DFT results

Q: What does r2SCAN ΔSCF give for the Se–Al complex (Se_Si–Al_Si) in c-Si (charge +1, atom: Se with 3 Si at 2.48 Å and 1 Al at 2.57 Å, part of the defect) (remark: such values missed their lab check, which had only other elements; one k-point can split like atoms by about 0.3 eV)?
A: The initial-state term of ΔE_B(Se 3d) (reference: Se on the Si site, defect charge 0) is 0.69 eV.

Q: What does r2SCAN ΔSCF give for substitutional Se (Se_Ge) in diamond-cubic Ge (at the measured lattice, charge +2, atom: Se with 4 Ge at 2.59 to 2.60 Å, part of the defect) (remark: such values missed their lab check, which had only other elements; one k-point can split like atoms by about 0.3 eV)?
A: The initial-state term of ΔE_B(Se 3d) (reference: Se on the Ge site, defect charge 0) is 0.86 eV.